Calculated properties

At the r²SCAN-D4//ωB97X-D3(BJ) level, ReF₆ + SiH₂Cl₂ → ReClF₅ + SiH₂ClF (gas-phase ligand exchange) (remark: not checked against measurements; strong spin-orbit coupling is left out) shows a ΔH_rxn at 298 K of -37.4 kJ mol⁻¹.

At the CCSD(T)//ωB97X-D3(BJ) level, IrCl₃ + AlH(CH₃)₂ → IrHCl₂ + Al(CH₃)₂Cl (gas-phase ligand exchange) (remark: not checked against measurements; a large T1 diagnostic; strong spin-orbit coupling is left out) shows a ΔH_rxn at 298 K of -195.9 kJ mol⁻¹.

According to CCSD(T)//ωB97X-D3(BJ), the insertion RhCl(CO)₂(g) + SiHCl(g) → Rh(SiHCl₂)(CO)₂(g) (remark: the same calculation in ωB97M-V missed its lab check on transition metals' reaction enthalpies; an atom bridges the metal and another atom in the product) has a ΔH_rxn at 298 K of -271.5 kJ mol⁻¹.

At the r²SCAN-D4//ωB97X-D3(BJ) level, TaH₃I₂ + SiH₄ → TaH₄I + SiH₃I (gas-phase ligand exchange) (remark: not checked against measurements) shows a ΔH_rxn at 298 K of 121.3 kJ mol⁻¹.

At the CCSD(T)//ωB97X-D3(BJ) level, Br + SiCl(CH₃)₃ → HBr + SiCl(CH₂)(CH₃)₂ (abstraction, gas phase) shows a ΔH_rxn at 298 K of 59.2 kJ mol⁻¹.

According to r²SCAN-D4//ωB97X-D3(BJ), the reaction CoCl₂ + HN(CH₃)₂ → Co(N(CH₃)₂)Cl + HCl in the gas phase (remark: the same calculation in ωB97M-V missed its lab check on transition metals' reaction enthalpies) has a ΔH_rxn at 298 K of 65.3 kJ mol⁻¹.

According to PW6B95-D3(BJ)//ωB97X-D3(BJ), SiF(CH₃)₃ + Al(CH₃)₃ → Si(CH₃)₄ + Al(CH₃)₂F (gas-phase ligand exchange) (remark: not checked against measurements) has a ΔH_rxn at 298 K of -43.4 kJ mol⁻¹.

At the PBE0-D3(BJ)//ωB97X-D3(BJ) level, the gas-phase protolysis RuF5 + HN(CH3)2 → Ru(N(CH3)2)F4 + HF (remark: the same calculation in ωB97M-V missed its lab check on transition metals' reaction enthalpies) shows a ΔH_rxn at 298 K of -147.5 kJ mol⁻¹.